Calculated properties

an isolated pair of neutral Y and Hf atoms, lowest electronic state found, relative to the separate atoms; scalar-relativistic MP2 (remark: not checked against measurements; lacks spin-orbit coupling, which matters here); V(r = 1.1 Å) 137.3 eV; V(r = 1.2 Å) 88.12 eV; V(r = 1.3 Å) 56.72 eV; V(r = 1.4 Å) 36.44 eV; V(r = 1.5 Å) 22.98 eV; V(r = 1.8 Å) 4.389 eV
free pair of neutral titanium and osmium atoms, lowest-energy electronic solution found, vs. two non-interacting atoms; scalar-relativistic ωB97M-V (remark: not checked against measurements; lacks spin-orbit coupling, which matters here); V(r = 1.6 Å) -0.300 eV; V(r = 1.8 Å) -2.824 eV
free pair of neutral chlorine and lutetium atoms, lowest-energy electronic solution found, vs. two non-interacting atoms; scalar-relativistic LDA (remark: not checked against measurements); V(r = 1.3 Å) 32.44 eV; V(r = 1.4 Å) 19.59 eV; V(r = 1.5 Å) 10.85 eV; V(r = 1.6 Å) 4.822 eV; V(r = 1.8 Å) -2.136 eV; V(r = 2 Å) -5.160 eV
free pair of neutral yttrium and iridium atoms, lowest-energy electronic solution found, vs. two non-interacting atoms; scalar-relativistic Hartree-Fock (remark: not checked against measurements; lacks spin-orbit coupling, which matters here); V(r = 1.1 Å) 142.9 eV; V(r = 1.2 Å) 87.90 eV; V(r = 1.3 Å) 53.71 eV; V(r = 1.4 Å) 32.24 eV; V(r = 1.5 Å) 18.81 eV; V(r = 1.6 Å) 10.55 eV
an isolated pair of neutral S and Cr atoms, lowest electronic state found, relative to the separate atoms; scalar-relativistic MP2 (remark: not checked against measurements); V(r = 1.1 Å) 39.58 eV; V(r = 1.2 Å) 24.85 eV; V(r = 1.3 Å) 14.62 eV; V(r = 1.4 Å) 8.225 eV; V(r = 1.5 Å) 3.871 eV; V(r = 1.6 Å) 1.117 eV
free pair of neutral argon and cesium atoms, lowest-energy electronic solution found, vs. two non-interacting atoms; scalar-relativistic ωB97M-V (remark: not checked against measurements); V(r = 3.25 Å) 0.121 eV; V(r = 3.5 Å) 0.056 eV; V(r = 3.75 Å) 0.030 eV
free pair of neutral beryllium and osmium atoms, lowest-energy electronic solution found, vs. two non-interacting atoms; scalar-relativistic MP2 (remark: not checked against measurements); V(r = 0.45 Å) 658.7 eV; V(r = 0.5 Å) 479.4 eV; V(r = 0.6 Å) 268.3 eV
an isolated pair of neutral Ti and Te atoms, lowest electronic state found, relative to the separate atoms; scalar-relativistic MP2 (remark: not checked against measurements); V(r = 1.2 Å) 76.87 eV; V(r = 1.5 Å) 22.06 eV; V(r = 1.6 Å) 13.67 eV; V(r = 1.8 Å) 3.775 eV; V(r = 2 Å) -0.758 eV; V(r = 2.2 Å) -2.516 eV
free pair of neutral strontium and niobium atoms, lowest-energy electronic solution found, vs. two non-interacting atoms; scalar-relativistic MP2 (remark: not checked against measurements); V(r = 0.3 Å) 9655.3 eV; V(r = 0.45 Å) 3297.3 eV; V(r = 0.5 Å) 2351.7 eV; V(r = 0.6 Å) 1286.9 eV; V(r = 0.7 Å) 771.6 eV; V(r = 0.8 Å) 487.2 eV
free pair of neutral chromium and krypton atoms, lowest-energy electronic solution found, vs. two non-interacting atoms; scalar-relativistic Hartree-Fock (remark: not checked against measurements); V(r = 1.2 Å) 58.68 eV; V(r = 1.3 Å) 40.78 eV; V(r = 1.4 Å) 28.82 eV; V(r = 1.5 Å) 20.32 eV; V(r = 1.6 Å) 14.20 eV; V(r = 1.8 Å) 6.961 eV
an isolated pair of neutral B and Zr atoms, lowest electronic state found, relative to the separate atoms; scalar-relativistic CCSD(T) (remark: not checked against measurements); V(r = 0.9 Å) 60.04 eV; V(r = 1 Å) 36.05 eV; V(r = 1.1 Å) 21.69 eV; V(r = 1.2 Å) 12.54 eV; V(r = 1.3 Å) 6.858 eV; V(r = 1.4 Å) 3.250 eV
free pair of neutral boron and palladium atoms, lowest-energy electronic solution found, vs. two non-interacting atoms; scalar-relativistic r2SCAN (remark: not checked against measurements); V(r = 0.125 Å) 10506.4 eV; V(r = 0.15 Å) 7617.6 eV; V(r = 0.2 Å) 4502.4 eV; V(r = 0.25 Å) 2871.4 eV; V(r = 0.3 Å) 1889.5 eV; V(r = 0.35 Å) 1283.5 eV
free pair of neutral gold and thallium atoms, lowest-energy electronic solution found, vs. two non-interacting atoms; scalar-relativistic Hartree-Fock (remark: not checked against measurements); V(r = 1 Å) 395.7 eV; V(r = 1.1 Å) 256.6 eV
free pair of neutral copper and rhodium atoms, lowest-energy electronic solution found, vs. two non-interacting atoms; scalar-relativistic LDA (remark: not checked against measurements); V(r = 1.3 Å) 26.69 eV; V(r = 1.4 Å) 15.23 eV; V(r = 1.5 Å) 8.098 eV; V(r = 1.6 Å) 3.642 eV; V(r = 1.8 Å) -0.921 eV; V(r = 2 Å) -2.622 eV
free pair of neutral rhodium and platinum atoms, lowest-energy electronic solution found, vs. two non-interacting atoms; scalar-relativistic Hartree-Fock (remark: not checked against measurements; lacks spin-orbit coupling, which matters here); V(r = 1.1 Å) 158.0 eV; V(r = 1.2 Å) 99.59 eV; V(r = 1.3 Å) 64.16 eV; V(r = 1.4 Å) 40.93 eV; V(r = 1.5 Å) 26.07 eV; V(r = 1.6 Å) 16.81 eV
an isolated pair of neutral Al and Ru atoms, lowest electronic state found, relative to the separate atoms; scalar-relativistic CCSD(T) (remark: not checked against measurements); V(r = 1.2 Å) 37.01 eV; V(r = 1.3 Å) 22.94 eV; V(r = 1.4 Å) 13.62 eV; V(r = 1.5 Å) 7.540 eV; V(r = 1.6 Å) 3.626 eV; V(r = 2 Å) -1.906 eV